DFT results

AlCo3Fe2 (Cmmm) / DFT-r2SCAN / G-modulus: 123 GPa / elastic modulus (E): 307 GPa
CoGeNa2O4 (Pmn21) / r²SCAN+U / G-modulus: 16 GPa / elastic modulus (E): 45 GPa
ILaSe (Pmmn) / DFT-r2SCAN / G-modulus: 8 GPa / elastic modulus (E): 19 GPa
HfN3Sc2 (C2/m) / DFT-r2SCAN / G-modulus: 183 GPa / elastic modulus (E): 435 GPa
S2Si (P42/nmc) / r²SCAN+rVV10 / G-modulus: 23 GPa / elastic modulus (E): 56 GPa
TmIr3Ge7 (R-3c) / DFT-r2SCAN / G-modulus: 96 GPa / elastic modulus (E): 241 GPa
Mo2Nb3Ru (Cmmm) / DFT-r2SCAN / G-modulus: 92 GPa / elastic modulus (E): 244 GPa
AlPt3 (P4/mbm) / DFT-r2SCAN / G-modulus: 84 GPa / elastic modulus (E): 225 GPa